DFT results

La$_{2}$Cu$_{2}$Ga (#127) by r2SCAN meta-GGA -> net magnetic moment μ 0.00 μB/atom
Mn$_{2}$OsPt (#139) by DFT (PBE) -> net magnetic moment μ 0.00 μB/atom
Rb$_{2}$CuVS$_{4}$ (#70) by DFT (PBE) -> net magnetic moment μ 0.00 μB/atom
Mn3Fe3Ta2O12 (P1) by r2SCAN meta-GGA -> net magnetic moment μ 0.05 μB/atom
GeClF$_{3}$ (#36) by r2SCAN+D4 -> net magnetic moment μ 0.00 μB/atom
V$_{4}$C$_{3}$N (#221) by r2SCAN meta-GGA -> net magnetic moment μ 0.00 μB/atom
Cu3CoGe4O12 (Im-3) by r2SCAN meta-GGA -> net magnetic moment μ 0.30 μB/atom
GeSiC$_{2}$ (#122) by HSEsol -> net magnetic moment μ 0.00 μB/atom
CsK$_{2}$AgO$_{2}$ (#139) by HSE06 hybrid DFT -> net magnetic moment μ 0.00 μB/atom
Cs3Ba2As2I (C2/c) by DFT (PBE) -> net magnetic moment μ 0.00 μB/atom
Ag$_{2}$Zn(CO$_{3}$)$_{2}$ (#148) by r2SCAN meta-GGA -> net magnetic moment μ 0.00 μB/atom
CoSbAs (#43) by DFT (PBE) -> net magnetic moment μ 0.00 μB/atom